Calculated properties

Calculations on a Si substitutional on Al in alpha-Al₂O₃ (charge 0, spin 1/2, about C3 symmetry, nucleus: Al with 6 O at 1.80 to 1.98 Å, 3.7 Å from the atom with the most spin, mean of 3 alike) with DD-PBE0 on HSE06 geometries (remark: this charge is never the stable one) yield a ²⁷Al nuclear quadrupole coupling constant (NQCC) of -4.70 MHz and a N↑ − N↓ in the atom's Voronoi cell of 0.004 electrons.
With PBEsol on HSE06 geometries, we obtain for interstitial N paired with H at an interstitial site in wurtzite AlN [P6₃mc, hexagonal] (charge +1, spin 1/2, about C1 symmetry, nucleus: Al with 4 N at 1.83 to 1.90 Å, 2.66 Å from the atom with the most spin) a ²⁷Al nuclear quadrupole coupling constant (NQCC) of 12.5 MHz and a N↑ − N↓ in the atom's Voronoi cell of 0.020 electrons.